Calculated properties

PBEsol gives AuGe<sub>3</sub>Sr (I4mm) a DOS within ~0.2 eV of E<sub>F</sub> of 0.251 states/eV per atom, an intraband plasma frequency ω<sub>p</sub> (isotropic average) of 4.995 eV, a ħω_p,ab of 5.895 eV, an intraband plasma frequency ω<sub>p</sub> (E ∥ c) of 2.314 eV, a directionally averaged resistivity–mean free path product of 19.41 10⁻¹⁶ Ω m² and a resistivity–mean free path product in the basal plane of 14.32 10⁻¹⁶ Ω m².

HSE06 predicts that Ag3In (Pmm2) (remark: doubtful: the k-mesh, or the interpolation on it, may be too coarse) has a DOS within ~0.2 eV of E<sub>F</sub> of 0.289 states/eV per atom.